Simulation summary

Cr2LiF6 (space group C2/c) by r2SCAN meta-GGA → calculated bandgap 0.62 eV
KYSe2 (space group R-3m) by r2SCAN+rVV10 → energy required to release solid Se 4.12 eV/atom, weight loss as selenium in the first decomposition step 55.2 %
Na4CrSe2Br3 (space group R-3m) by r2SCAN meta-GGA (remark: the magnetic order is undecided) → site magnetic moment (max.) 3.09 Bohr magnetons, volume magnetization μ0M 0.00 T, energy advantage of parallel spin alignment over the best alternative arrangement 0.0 meV per magnetic atom
RuK2CsO4 (space group P-1) by r2SCAN meta-GGA → volume 18.8 Å³/atom